DFT results

Q: What does hybrid DFT (HSE06) give for a (001)-oriented surface of Ti2MoC3 [Pnma] (9.1 Å film)?
A: The DOS near E_F (about ±0.2 eV) is 0.310 states/eV per atom.

Q: What does WC give for a (101)-oriented surface of La2Cu2Ga [P4/mbm] (5.2 Å film) (remark: doubtful)?
A: The DOS near E_F (about ±0.2 eV) is 0.802 states/eV per atom.

Q: What does DFT (PBEsol) give for a (11-20)-oriented surface of ordered LaIn0.25Ga0.75 [R-3m] (8.0 Å film) (remark: doubtful: the cell's symmetry or starting geometry may have kept it from a lower structure)?
A: The DOS near E_F (about ±0.2 eV) is 1.174 states/eV per atom.

Task: estimate the v2-sregTM result for the (100) surface of Zr2In [C2/m] (11.5 Å film).
Answer: DOS near E_F (about ±0.2 eV) 0.930 states/eV per atom

Task: estimate the DFT (PBEsol) result for the (100) surface of BaSr2Zn4 [Immm] (4.4 Å film).
Answer: DOS near E_F (about ±0.2 eV) 1.054 states/eV per atom

Task: estimate the AM05 result for a (100)-oriented surface of YNbN2 [Pnma] (14.0 Å film).
Answer: DOS near E_F (about ±0.2 eV) 0.343 states/eV per atom

Task: estimate the GAM result for the (100) surface of CaCoMnGe2 [I-4m2] (7.9 Å film).
Answer: DOS near E_F (about ±0.2 eV) 0.619 states/eV per atom, spin polarisation near the Fermi level -6.28 % and largest local spin magnetic moment μ_spin 3.531 μ_B

Q: What does rev-vdW-DF2 give for Rh4Co5 [I4/mmm]?
A: The DOS near E_F (about ±0.2 eV) is 1.473 states/eV per atom, the spin polarisation near the Fermi level is -13.16 % and the largest local spin magnetic moment μ_spin is 1.531 μ_B.